Relaxed structures from a DFT study of Cd on Ga's site at the perfect basal screw dislocation in GaN (P63mc)

They can include metastable forms and reference structures, such as a clean host or a free molecule. Learned potentials proposed many of the starting structures, and made any amorphous part.

The defect in the dipole's cell (CdGa287N288, charge +1, net moment 2 μB), relaxed in r2SCAN:
576
Lattice="16.6421 -15.5336 1.5917 16.5744 15.5336 -1.592 0 0 12.7345" pbc="T T T"
N 23.269 7.444 -0.677
Ga 10.364 8.079 -0.635
N 12.206 7.448 -0.48
Ga 21.432 8.092 -0.512
N 21.436 10.045 -0.491
Ga 12.217 10.647 -0.491
N 21.429 4.874 -0.407
Ga 12.219 5.497 -0.422
N 17.739 7.456 -0.407
Ga 15.899 8.088 -0.401
N 15.901 10.038 -0.402
Ga 17.74 10.678 -0.395
Ga 21.4 2.925 -0.257
N 15.906 4.862 -0.317
Ga 17.742 5.507 -0.326
N 17.735 12.629 -0.318
Ga 15.898 13.262 -0.293
N 12.205 2.261 -0.188
Ga 15.895 2.913 -0.151
N 17.727 2.272 -0.143
N 15.925 -0.319 0.13
Ga 17.753 0.325 0.098
N 21.404 -0.333 0.154
Ga 12.24 0.317 0.179
Ga 23.207 0.33 0.2
N 3.861 2.274 0.212
Ga 29.738 2.908 0.221
N 17.766 -2.905 0.311
Ga 15.928 -2.27 0.294
N 12.245 -2.917 0.39
Ga 21.448 -2.283 0.387
N 10.43 -0.323 0.378
N 25.998 2.221 0.404
Ga 10.413 -2.268 0.537
Ga 23.299 -4.873 0.626
N 23.278 -2.928 0.573
Ga 7.607 2.902 0.558
N 7.613 4.851 0.607
N 10.404 -5.497 0.662
Ga 26.045 5.492 0.65
N 27.01 -5.5 0.928
Ga 6.7 -4.846 0.944
N 9.43 7.442 0.943
Ga 24.201 8.089 0.893
N 6.69 -2.892 0.969
Ga 27.024 -2.337 1.006
N 27.091 -0.429 1.031
Ga 24.208 2.893 1.04
N 24.217 4.846 0.992
Ga 9.442 5.488 0.96
N 20.502 7.46 1.094
Ga 13.137 8.079 1.121
N 13.141 10.027 1.109
Ga 20.505 10.679 1.117
N 28.864 -2.943 1.204
Ga 4.854 -2.271 1.179
N 9.393 2.246 1.24
N 13.147 4.858 1.194
Ga 20.502 5.511 1.187
N 14.977 7.449 1.191
Ga 18.663 8.094 1.178
N 18.665 10.044 1.188
Ga 14.978 10.671 1.192
Ga 6.644 0.35 1.321
N 18.666 4.869 1.271
Ga 14.984 5.5 1.261
N 14.976 12.622 1.283
Ga 18.66 13.266 1.282
N 4.839 -0.32 1.396
Ga 28.845 0.31 1.425
N 20.478 2.271 1.379
Ga 13.137 2.911 1.394
Ga 18.651 2.919 1.427
N 32.537 -0.321 1.467
Ga 1.151 0.327 1.489
N 14.97 2.269 1.456
N 14.997 -13.266 1.741
N 18.679 -0.318 1.716
Ga 14.999 0.321 1.705
Ga 20.502 0.332 1.716
Ga 18.68 -12.613 1.76
N 13.175 -0.323 1.786
N 28.797 2.252 1.808
Ga 4.794 2.925 1.843
N 18.697 -10.663 1.917
Ga 15.014 -10.032 1.933
N 15.008 -2.909 1.902
Ga 18.689 -2.269 1.894
N 24.119 -0.366 1.852
N 13.178 -10.679 2.008
Ga 20.534 -10.024 1.999
N 15.007 -8.082 1.998
Ga 18.693 -7.441 2.007
N 18.696 -5.49 1.993
Ga 15.009 -4.859 1.994
N 20.527 -2.905 1.989
Ga 13.17 -2.272 1.955
Ga 9.443 0.318 1.962
N 6.591 2.243 2.025
Ga 26.979 2.918 2.002
N 20.533 -8.076 2.09
Ga 13.168 -7.446 2.071
N 13.171 -5.498 2.081
Ga 20.536 -4.859 2.058
N 9.463 -8.09 2.249
N 9.463 -2.904 2.17
Ga 24.215 -2.281 2.167
N 26.994 4.862 2.204
Ga 6.663 5.489 2.188
Ga 24.235 -7.451 2.291
N 24.24 -5.493 2.25
Ga 9.472 -4.855 2.266
N 7.634 -5.49 2.514
Ga 26.076 -4.854 2.508
N 23.269 7.449 2.505
Ga 10.365 8.083 2.548
N 26.063 -2.885 2.591
Ga 7.639 -2.256 2.551
N 10.388 4.849 2.591
Ga 23.271 5.497 2.592
N 12.205 7.449 2.705
Ga 21.432 8.094 2.671
N 21.436 10.046 2.692
Ga 12.213 10.664 2.692
N 3.922 -2.902 2.77
Ga 29.781 -2.277 2.824
N 7.688 -0.311 2.761
Cd 26.012 0.325 2.827
N 23.225 2.254 2.767
Ga 10.378 2.907 2.829
N 21.432 4.874 2.777
Ga 12.219 5.498 2.762
N 17.74 7.456 2.776
Ga 15.9 8.089 2.783
N 15.902 10.039 2.782
Ga 17.741 10.679 2.788
Ga 21.411 2.925 2.931
N 15.907 4.863 2.866
Ga 17.743 5.507 2.857
N 17.736 12.63 2.866
Ga 15.899 13.265 2.891
N 29.78 -0.323 3.003
Ga 3.903 0.339 3.036
N 12.204 2.262 2.995
N 17.728 2.273 3.04
Ga 15.895 2.914 3.032
N 2.079 -0.317 3.054
Ga 31.612 0.322 3.074
N 17.756 -13.26 3.33
Ga 15.926 -12.618 3.345
N 15.928 -0.318 3.314
Ga 17.756 0.327 3.284
N 21.436 -0.319 3.361
Ga 12.239 0.317 3.362
Ga 23.241 0.355 3.388
N 3.861 2.274 3.394
Ga 29.744 2.919 3.406
N 15.937 -10.669 3.511
Ga 17.774 -10.026 3.514
N 17.768 -2.904 3.496
Ga 15.929 -2.269 3.477
N 21.464 -10.658 3.592
Ga 12.253 -10.028 3.621
N 17.771 -8.076 3.593
Ga 15.931 -7.442 3.588
N 15.933 -5.492 3.587
Ga 17.772 -4.855 3.576
N 12.245 -2.916 3.574
Ga 21.457 -2.271 3.578
N 10.429 -0.323 3.562
N 12.239 -8.08 3.672
Ga 21.464 -7.444 3.694
N 21.469 -5.49 3.667
Ga 12.243 -4.864 3.677
Ga 10.412 -2.268 3.72
N 26.012 2.423 3.671
Ga 7.607 2.903 3.741
Ga 10.397 -7.449 3.827
N 10.403 -5.497 3.845
Ga 23.306 -4.85 3.821
N 23.298 -2.891 3.78
N 7.613 4.852 3.79
Ga 26.05 5.491 3.844
N 23.302 -8.09 3.862
N 27.012 -5.495 4.11
Ga 6.7 -4.847 4.128
Ga 9.442 5.49 4.142
N 9.43 7.443 4.125
Ga 24.202 8.089 4.077
N 6.69 -2.892 4.153
Ga 27.033 -2.263 4.244
N 24.208 4.883 4.184
Ga 24.203 2.934 4.261
N 20.503 7.461 4.277
Ga 13.136 8.084 4.303
N 13.139 10.034 4.289
Ga 20.505 10.681 4.3
N 28.86 -2.92 4.389
Ga 4.854 -2.271 4.363
N 9.392 2.247 4.423
N 13.148 4.858 4.377
Ga 14.983 5.501 4.444
Ga 20.504 5.513 4.371
N 14.976 7.452 4.374
Ga 18.663 8.094 4.361
N 18.665 10.044 4.371
Ga 14.979 10.673 4.375
Ga 6.644 0.35 4.504
N 18.667 4.871 4.455
N 14.98 12.622 4.467
Ga 18.66 13.267 4.466
N 4.838 -0.319 4.579
N 27.152 -0.337 4.577
N 32.54 -0.318 4.649
N 14.969 2.27 4.638
N 20.478 2.276 4.563
Ga 13.137 2.912 4.577
Ga 18.65 2.921 4.609
Ga 1.153 0.328 4.67
Ga 28.914 0.339 4.652
N 15 -13.263 4.922
Ga 18.681 -12.612 4.942
N 18.687 -0.316 4.9
Ga 14.999 0.321 4.888
Ga 20.509 0.341 4.911
N 13.175 -0.322 4.969
N 28.833 2.281 5.003
Ga 4.794 2.925 5.025
N 18.698 -10.662 5.099
Ga 15.016 -10.028 5.116
N 15.008 -2.908 5.085
Ga 13.17 -2.272 5.138
Ga 18.691 -2.267 5.078
Ga 9.442 0.318 5.145
N 13.178 -10.668 5.189
Ga 20.534 -10.022 5.181
N 15.009 -8.078 5.182
Ga 18.694 -7.439 5.19
N 18.698 -5.489 5.176
Ga 15.009 -4.858 5.177
Ga 20.537 -4.856 5.243
N 20.531 -2.902 5.173
N 24.321 -0.3 5.152
N 6.591 2.243 5.207
Ga 27.014 2.96 5.221
N 20.534 -8.073 5.272
Ga 13.17 -7.442 5.254
N 13.171 -5.494 5.264
N 9.466 -8.087 5.435
N 24.243 -5.492 5.434
Ga 9.471 -4.855 5.45
N 9.463 -2.904 5.353
Ga 24.251 -2.249 5.381
N 27.005 4.894 5.413
Ga 6.662 5.488 5.371
Ga 24.235 -7.45 5.474
N 7.634 -5.489 5.698
Ga 26.079 -4.858 5.69
Ga 7.639 -2.255 5.734
N 23.268 7.457 5.694
Ga 10.365 8.081 5.731
N 26.071 -2.903 5.782
N 10.388 4.849 5.774
Ga 23.268 5.508 5.786
N 7.687 -0.311 5.945
N 23.207 2.256 5.946
Ga 12.219 5.498 5.945
N 12.206 7.449 5.887
Ga 21.429 8.097 5.856
N 21.435 10.048 5.876
Ga 12.211 10.667 5.875
N 3.922 -2.901 5.954
Ga 29.788 -2.271 6.012
Ga 10.378 2.906 6.012
N 15.906 4.863 6.049
N 21.43 4.88 5.964
Ga 17.742 5.508 6.04
N 17.739 7.457 5.959
Ga 15.899 8.089 5.966
N 15.902 10.039 5.965
Ga 17.741 10.678 5.972
N 17.738 12.629 6.05
Ga 26.069 0.344 6.051
Ga 21.404 2.931 6.119
Ga 15.901 13.263 6.077
N 2.079 -0.316 6.238
N 29.827 -0.324 6.217
Ga 3.903 0.338 6.219
N 12.204 2.261 6.178
N 17.726 2.274 6.222
Ga 15.894 2.915 6.215
Ga 31.639 0.326 6.273
N 17.759 -13.259 6.512
Ga 15.93 -12.616 6.528
N 15.928 -0.318 6.496
N 21.452 -0.318 6.543
Ga 12.238 0.316 6.545
Ga 17.756 0.328 6.467
Ga 23.258 0.353 6.593
N 3.862 2.274 6.578
Ga 29.764 2.923 6.599
N 15.938 -10.667 6.693
Ga 17.775 -10.025 6.697
N 17.768 -2.904 6.678
Ga 15.929 -2.269 6.66
N 10.428 -0.323 6.745
N 21.463 -10.658 6.774
Ga 12.264 -10.017 6.812
N 17.772 -8.075 6.775
Ga 15.932 -7.441 6.772
N 15.933 -5.491 6.77
N 21.47 -5.49 6.85
Ga 17.772 -4.855 6.759
N 12.245 -2.916 6.757
Ga 21.462 -2.271 6.763
N 26.009 2.256 6.78
N 12.245 -8.071 6.856
Ga 21.465 -7.444 6.877
Ga 12.244 -4.864 6.862
Ga 10.412 -2.268 6.903
Ga 7.606 2.901 6.924
N 23.302 -8.092 7.044
Ga 10.4 -7.446 7.011
N 10.404 -5.494 7.029
Ga 23.307 -4.848 7.003
N 23.3 -2.891 6.962
N 7.612 4.85 6.972
Ga 26.05 5.509 7.033
N 27.013 -5.499 7.293
Ga 6.7 -4.845 7.311
N 6.69 -2.89 7.336
Ga 9.441 5.487 7.325
N 9.43 7.439 7.307
Ga 24.2 8.096 7.265
Ga 27.026 -2.267 7.419
Ga 24.215 2.912 7.423
N 24.22 4.862 7.363
Ga 4.854 -2.271 7.547
N 20.501 7.463 7.462
Ga 13.136 8.083 7.486
Ga 18.661 8.095 7.545
N 13.139 10.032 7.471
Ga 20.505 10.681 7.485
N 28.856 -2.919 7.571
N 27.055 -0.326 7.614
N 9.392 2.246 7.606
N 13.147 4.857 7.56
N 18.664 4.871 7.638
Ga 14.983 5.501 7.628
Ga 20.5 5.515 7.556
N 14.976 7.451 7.557
N 18.665 10.045 7.556
Ga 14.977 10.672 7.558
N 14.976 12.622 7.65
Ga 6.644 0.349 7.689
N 20.47 2.274 7.744
Ga 18.66 13.266 7.651
N 4.838 -0.319 7.763
N 32.552 -0.321 7.845
Ga 28.863 0.32 7.806
N 14.969 2.269 7.821
Ga 13.136 2.911 7.76
Ga 18.646 2.921 7.793
Ga 1.16 0.328 7.86
N 15.017 -13.26 8.112
Ga 18.681 -12.612 8.126
N 18.685 -0.317 8.081
Ga 14.998 0.321 8.07
Ga 20.51 0.337 8.088
N 13.174 -0.323 8.152
N 28.818 2.265 8.174
Ga 4.793 2.924 8.209
N 18.697 -10.662 8.283
Ga 15.022 -10.026 8.302
N 15.007 -2.909 8.268
Ga 13.17 -2.272 8.322
Ga 18.69 -2.268 8.26
N 24.299 -0.309 8.341
Ga 9.443 0.317 8.329
N 13.188 -10.666 8.379
Ga 20.534 -10.023 8.364
N 15.011 -8.077 8.366
Ga 13.171 -7.442 8.441
Ga 18.694 -7.44 8.373
N 13.172 -5.494 8.449
N 18.697 -5.49 8.359
Ga 15.009 -4.858 8.361
Ga 20.536 -4.858 8.425
N 20.528 -2.904 8.353
N 6.591 2.243 8.392
Ga 26.992 2.913 8.367
N 20.534 -8.075 8.454
N 9.463 -2.903 8.537
N 9.463 -8.077 8.622
N 24.241 -5.498 8.616
Ga 9.472 -4.854 8.634
Ga 24.246 -2.258 8.566
N 26.997 4.855 8.58
Ga 6.662 5.483 8.553
Ga 24.234 -7.454 8.656
N 7.633 -5.485 8.883
Ga 26.077 -4.863 8.87
Ga 7.639 -2.255 8.918
N 23.268 7.448 8.875
Ga 10.366 8.074 8.913
N 26.067 -2.912 8.958
N 10.388 4.848 8.957
Ga 23.27 5.496 8.964
Ga 21.431 8.095 9.04
N 3.923 -2.901 9.139
N 7.687 -0.311 9.129
N 23.201 2.246 9.119
N 21.429 4.877 9.145
Ga 12.22 5.495 9.128
N 12.207 7.445 9.069
N 17.738 7.457 9.143
Ga 15.899 8.089 9.15
N 15.901 10.038 9.148
N 21.436 10.046 9.06
Ga 12.21 10.66 9.058
Ga 29.782 -2.276 9.193
Ga 26.047 0.319 9.183
Ga 10.378 2.905 9.196
N 15.905 4.863 9.233
Ga 17.74 5.508 9.224
Ga 17.74 10.678 9.156
N 17.736 12.629 9.233
Ga 21.401 2.927 9.298
Ga 15.898 13.263 9.258
N 2.082 -0.318 9.426
N 29.794 -0.327 9.378
Ga 3.905 0.338 9.405
Ga 31.616 0.321 9.448
N 12.205 2.261 9.362
N 17.723 2.273 9.405
Ga 15.892 2.914 9.399
Ga 17.75 0.326 9.646
N 17.764 -13.26 9.699
Ga 15.935 -12.616 9.718
N 15.923 -0.319 9.678
N 21.441 -0.323 9.723
Ga 12.239 0.316 9.729
Ga 15.927 -2.27 9.843
Ga 23.246 0.346 9.779
N 3.863 2.273 9.764
Ga 29.747 2.912 9.775
N 15.941 -10.668 9.881
Ga 17.777 -10.025 9.883
Ga 17.771 -4.856 9.942
N 12.245 -2.916 9.941
N 17.765 -2.906 9.859
Ga 21.456 -2.276 9.944
N 10.429 -0.323 9.929
N 25.996 2.24 9.946
N 21.462 -10.66 9.958
Ga 12.255 -10.03 9.993
N 12.24 -8.081 10.04
N 17.772 -8.077 9.959
Ga 15.932 -7.442 9.957
N 15.932 -5.493 9.955
N 21.466 -5.496 10.032
Ga 12.244 -4.863 10.047
Ga 21.463 -7.448 10.06
N 23.291 -2.902 10.14
Ga 10.412 -2.268 10.088
Ga 7.607 2.901 10.109
N 23.3 -8.098 10.226
Ga 10.4 -7.444 10.198
N 10.404 -5.494 10.214
Ga 23.303 -4.858 10.183
N 7.612 4.851 10.157
Ga 26.049 5.491 10.207
Ga 24.202 8.088 10.446
N 27.014 -5.51 10.473
Ga 6.7 -4.845 10.497
N 6.691 -2.89 10.521
N 24.218 4.853 10.544
Ga 9.443 5.486 10.51
N 9.431 7.438 10.493
Ga 27.018 -2.282 10.59
Ga 24.208 2.903 10.594
N 20.501 7.461 10.645
Ga 4.854 -2.271 10.731
N 27.04 -0.338 10.74
N 13.147 4.857 10.745
Ga 20.5 5.513 10.738
N 14.977 7.449 10.741
Ga 13.136 8.078 10.669
Ga 18.662 8.094 10.729
N 13.14 10.026 10.653
N 18.664 10.044 10.739
Ga 14.977 10.67 10.742
Ga 20.505 10.679 10.668
N 28.852 -2.925 10.755
N 9.393 2.246 10.791
N 18.664 4.871 10.821
Ga 14.983 5.5 10.812
N 14.976 12.62 10.833
Ga 18.659 13.266 10.834
N 4.84 -0.32 10.948
Ga 6.645 0.35 10.873
N 20.467 2.272 10.925
Ga 13.137 2.911 10.945
N 32.539 -0.321 11.022
Ga 1.152 0.327 11.042
Ga 28.845 0.31 10.977
N 14.969 2.269 11.006
Ga 18.644 2.921 10.976
N 15.005 -13.264 11.292
Ga 18.682 -12.613 11.313
N 13.174 -0.323 11.336
N 18.67 -0.32 11.26
Ga 14.999 0.321 11.255
Ga 20.49 0.334 11.261
Ga 18.685 -2.271 11.442
N 28.807 2.254 11.355
Ga 4.795 2.925 11.394
N 18.698 -10.663 11.469
Ga 15.016 -10.031 11.485
Ga 20.534 -10.025 11.549
N 15.008 -8.081 11.55
N 18.693 -5.493 11.543
Ga 15.009 -4.86 11.545
N 15.007 -2.91 11.452
N 20.52 -2.912 11.532
Ga 13.17 -2.272 11.506
N 24.279 -0.322 11.504
Ga 9.443 0.318 11.513
Ga 26.981 2.902 11.542
N 13.181 -10.676 11.56
N 20.533 -8.077 11.638
Ga 13.168 -7.447 11.624
Ga 18.693 -7.442 11.558
N 13.171 -5.498 11.633
Ga 20.533 -4.863 11.607
N 6.592 2.243 11.576
N 9.463 -2.903 11.721
Ga 24.236 -2.273 11.741
Ga 6.662 5.486 11.74
N 9.464 -8.09 11.802
Ga 24.232 -7.464 11.838
N 24.236 -5.513 11.795
Ga 9.471 -4.854 11.818
N 26.992 4.845 11.759
Ga 26.071 -4.882 12.046
N 7.634 -5.49 12.066
N 26.054 -2.938 12.123
Ga 7.64 -2.255 12.102
N 10.388 4.848 12.143
Ga 23.27 5.491 12.145
N 3.922 -2.902 12.322
N 7.688 -0.311 12.313
Ga 26.023 0.301 12.316
N 23.197 2.238 12.299
Ga 29.78 -2.283 12.374
Ga 10.378 2.906 12.38
N 2.079 -0.317 12.607
N 29.787 -0.332 12.55
Ga 3.903 0.338 12.588
Ga 31.614 0.321 12.629
N 17.758 -13.261 12.882
Ga 15.927 -12.619 12.898
N 15.938 -10.67 13.063
N 21.463 -10.659 13.143
Ga 17.774 -10.027 13.066
N 17.771 -8.077 13.144
Ga 15.931 -7.444 13.141
N 15.932 -5.494 13.139
Ga 17.771 -4.857 13.127
Ga 12.25 -10.036 13.174
N 12.239 -8.086 13.223
Ga 21.461 -7.451 13.245
N 21.46 -5.501 13.217
Ga 12.243 -4.865 13.229
N 23.301 -8.094 13.414
Ga 10.399 -7.449 13.378
